First-principles data

When Ti5ON4 [Immm] is calculated with r²SCAN, the resistivity–mean free path product along the worst axis is 6.91 ×10⁻¹⁶ Ω m². We ran r²SCAN on IrRu$_{4}$Nb$_{4}$ [I4/mmm] and found that its resistivity–mean free path product along the worst axis is 22.0 ×10⁻¹⁶ Ω m². When Ga$_{5}$Ag$_{7}$Y [Imm2] is calculated with r²SCAN, the resistivity–mean free path product along the worst axis is 20.2 ×10⁻¹⁶ Ω m². When AuCu$_{5}$La$_{6}$ [Immm] is calculated with r²SCAN, the resistivity–mean free path product along the worst axis is 14.5 ×10⁻¹⁶ Ω m². We ran r²SCAN+U on TiO [Cm] and found that its resistivity–mean free path product along the worst axis is 295 ×10⁻¹⁶ Ω m² and its degree of spin polarization of the current is -27 %. When Al$_{2}$Ca$_{8}$Si [Immm] is calculated with r²SCAN, the resistivity–mean free path product along the worst axis is 90.4 ×10⁻¹⁶ Ω m² and the degree of spin polarization of the current is 17 %. We ran r²SCAN on FeNbSi [Cmcm] and found that its resistivity–mean free path product along the worst axis is 23.4 ×10⁻¹⁶ Ω m². When Zn$_{5}$Pd$_{4}$La$_{2}$ [Fmmm] is calculated with r²SCAN, the resistivity–mean free path product along the worst axis is 25.8 ×10⁻¹⁶ Ω m².